With DFT (PBE), we obtain for the (100) face of Ta-W compound TaW [#65] (slab thickness = 11.3 Å) an average nearest-neighbor distance of 2.720 Å, a slab thickness d between the centres of the outermost atoms of 9.582 Å and a minimum nearest-neighbour distance of 2.647 Å. Calculations on the (11-20) face of beryllium mercury zinc telluride BeHg2Zn2Te5 [#160] (slab thickness = 4.4 Å) with DFT (PBE) yield an average nearest-neighbor distance of 2.592 Å, a slab thickness d between the centres of the outermost atoms of 3.109 Å and a minimum nearest-neighbour distance of 2.364 Å. With DFT (PBEsol), we obtain for W2VCN2 (010) [#38] (slab thickness = 7.1 Å) an average nearest-neighbor distance of 2.066 Å, a slab thickness d between the centres of the outermost atoms of 5.568 Å and a minimum nearest-neighbour distance of 1.962 Å. With PBE+D3(BJ), we obtain for a two-dimensional (2D) nanosheet of hafnium vanadium sulfide HfVS4 [#10] (N = 2 layers) an average nearest-neighbor distance of 2.408 Å, a thickness excluding van der Waals radii of 8.603 Å and a mean interlayer d-spacing of 5.619 Å. With DFT (PBEsol), we obtain for Al2GaPAs2 (11-20) [#156] (slab thickness = 7.9 Å) an average nearest-neighbor distance of 2.387 Å, a slab thickness d between the centres of the outermost atoms of 6.561 Å and a minimum nearest-neighbour distance of 2.321 Å. With DFT (PBE), we obtain for α-iron (001) (slab thickness = 12.7 Å) an average nearest-neighbor distance of 2.454 Å, a slab thickness d between the centres of the outermost atoms of 11.41 Å and a minimum nearest-neighbour distance of 2.446 Å. With DFT (LDA), we obtain for m-zirconium dioxide (010) (slab thickness = 7.8 Å) an average nearest-neighbor distance of 2.004 Å, a slab thickness d between the centres of the outermost atoms of 6.788 Å and a minimum nearest-neighbour distance of 1.910 Å. With DFT (LDA), we obtain for the (001) surface of MnGe [P213] (9.2 Å film) an average nearest-neighbor distance of 2.365 Å, a slab thickness d between the centres of the outermost atoms of 7.836 Å and a minimum nearest-neighbour distance of 2.331 Å. With DFT (r2SCAN), we obtain for the (100) face of hafnium zirconium titanium nitride HfZr2Ti3N6 [#12] (slab thickness = 9.3 Å) an average nearest-neighbor distance of 2.095 Å, a slab thickness d between the centres of the outermost atoms of 7.721 Å and a minimum nearest-neighbour distance of 1.990 Å. Calculations on the (111) surface of Al [Fm-3m] (7.0 Å film) with DFT (PBE) yield an average nearest-neighbor distance of 2.853 Å, a slab thickness d between the centres of the outermost atoms of 4.655 Å and a minimum nearest-neighbour distance of 2.853 Å. With DFT (r2SCAN), we obtain for the (100) face of stishovite (silicon dioxide) (slab thickness = 10.5 Å) an average nearest-neighbor distance of 1.735 Å, a slab thickness d between the centres of the outermost atoms of 10.15 Å and a minimum nearest-neighbour distance of 1.683 Å. With DFT (PBE), we obtain for the (010) face of Mg-Al compound MgAl2 [#65] (slab thickness = 12.6 Å) an average nearest-neighbor distance of 2.894 Å, a slab thickness d between the centres of the outermost atoms of 10.87 Å and a minimum nearest-neighbour distance of 2.828 Å. Calculations on a two-dimensional (2D) nanosheet of Ga6Te3Se2S with DFT (r2SCAN) yield an average nearest-neighbor distance of 2.485 Å, a thickness excluding van der Waals radii of 4.882 Å, a lattice parameter a of 6.765 Å, a mean interatomic distance between selenium and its 3 nearest neighbouring atoms of 2.526 Å and a mean interatomic distance between sulfur and its 3 nearest neighbouring atoms of 2.400 Å. Calculations on the (11-20) surface of wurtzite AlAs [P63mc] (8.0 Å film) with DFT (PBEsol) yield an average nearest-neighbor distance of 2.427 Å, a slab thickness d between the centres of the outermost atoms of 6.455 Å and a minimum nearest-neighbour distance of 2.407 Å. Calculations on orthorhombic lanthanum lutetium oxide (100) (slab thickness = 9.0 Å) with DFT (PBE) yield an average nearest-neighbor distance of 2.194 Å, a slab thickness d between the centres of the outermost atoms of 7.666 Å and a minimum nearest-neighbour distance of 2.073 Å. With DFT (PBE), we obtain for ordered Hf0.5Ti0.5Si2 (010) [#38] (slab thickness = 3.6 Å) an average nearest-neighbor distance of 2.435 Å, a slab thickness d between the centres of the outermost atoms of 4.706 Å and a minimum nearest-neighbour distance of 2.345 Å. Calculations on the (110) surface of Ta3MoCo2 [Fmm2] (8.6 Å film) with DFT (PBE) yield an average nearest-neighbor distance of 2.506 Å, a slab thickness d between the centres of the outermost atoms of 7.246 Å and a minimum nearest-neighbour distance of 2.407 Å. Calculations on a sheet of AlGa5Se5S with DFT (PBEsol) yield an average nearest-neighbor distance of 2.414 Å, a thickness excluding van der Waals radii of 4.862 Å, a lattice parameter a of 6.439 Å, a cell length b of 11.16 Å, a mean interatomic distance between aluminum and its 4 nearest neighbouring atoms of 2.420 Å and a mean interatomic distance between gallium and its 4 nearest neighbouring atoms of 2.456 Å. Calculations on a sheet of Sn4S3Se [Pm] (1 layer) with rev-vdW-DF2 yield an average nearest-neighbor distance of 2.648 Å, a thickness excluding van der Waals radii of 8.502 Å, a lattice parameter a of 4.087 Å and a cell length b of 4.335 Å. Calculations on a sheet of GeSb2Te4 [R3m] (2 layers) with r²SCAN+rVV10 yield an average nearest-neighbor distance of 2.966 Å, a thickness excluding van der Waals radii of 25.21 Å and a mean interlayer d-spacing of 14.16 Å. With DFT (PBEsol), we obtain for the (100) face of Mn2Sb (dimanganese antimonide) [#129] (slab thickness = 3.9 Å) (remark: not the ground state) an average nearest-neighbor distance of 2.629 Å, a slab thickness d between the centres of the outermost atoms of 2.900 Å and a minimum nearest-neighbour distance of 2.609 Å. With DFT (LDA), we obtain for the (10-10) surface of Sc2VN3 [P-3m1] (5.2 Å film) an average nearest-neighbor distance of 1.967 Å, a slab thickness d between the centres of the outermost atoms of 4.073 Å and a minimum nearest-neighbour distance of 1.827 Å. Calculations on the (010) surface of Ga2GeSiO7 [Cm] (4.1 Å film) with DFT (PBEsol) yield an average nearest-neighbor distance of 1.756 Å, a slab thickness d between the centres of the outermost atoms of 3.106 Å and a minimum nearest-neighbour distance of 1.634 Å. Calculations on the (010) face of platinum palladium silicide PtPdSi2 [#31] (slab thickness = 5.5 Å) with DFT (LDA) yield an average nearest-neighbor distance of 2.380 Å, a slab thickness d between the centres of the outermost atoms of 4.440 Å and a minimum nearest-neighbour distance of 2.361 Å. Calculations on chalcopyrite copper aluminum sulfide (110) (slab thickness = 5.7 Å) with DFT (PBE) yield an average nearest-neighbor distance of 2.237 Å, a slab thickness d between the centres of the outermost atoms of 4.400 Å and a minimum nearest-neighbour distance of 2.184 Å. With DFT (PBE), we obtain for the (11-20) surface of ScAlO3 [R3c] (7.7 Å film) an average nearest-neighbor distance of 1.887 Å, a slab thickness d between the centres of the outermost atoms of 6.714 Å and a minimum nearest-neighbour distance of 1.811 Å. Calculations on HfNF (110) [#216] (slab thickness = 5.4 Å) with DFT (PBEsol) yield an average nearest-neighbor distance of 2.155 Å, a slab thickness d between the centres of the outermost atoms of 4.858 Å and a minimum nearest-neighbour distance of 2.093 Å. With DFT (PBEsol), we obtain for rhombohedral antimony (0001) [#166] (slab thickness = 11.0 Å) an average nearest-neighbor distance of 2.922 Å, a slab thickness d between the centres of the outermost atoms of 8.925 Å and a minimum nearest-neighbour distance of 2.917 Å. With DFT (r2SCAN), we obtain for the (11-20) surface of MgZnSSe [R3m] (4.0 Å film) an average nearest-neighbor distance of 2.312 Å, a slab thickness d between the centres of the outermost atoms of 2.639 Å and a minimum nearest-neighbour distance of 2.246 Å. Calculations on Mg2Ge3O8 (100) [#12] (slab thickness = 14.6 Å) with DFT (r2SCAN) yield an average nearest-neighbor distance of 1.886 Å, a slab thickness d between the centres of the outermost atoms of 12.74 Å and a minimum nearest-neighbour distance of 1.849 Å. Calculations on a two-dimensional (2D) nanosheet of ordered GeS0.5Se0.5 [#11] (N = 4 layers) with rev-vdW-DF2 yield an average nearest-neighbor distance of 2.487 Å, a thickness excluding van der Waals radii of 18.55 Å and a mean interlayer d-spacing of 5.333 Å. With DFT (PBE), we obtain for the (010) face of Cs-Y-Ag compound CsYAg8 [#12] (slab thickness = 9.4 Å) an average nearest-neighbor distance of 2.904 Å, a slab thickness d between the centres of the outermost atoms of 7.739 Å and a minimum nearest-neighbour distance of 2.755 Å.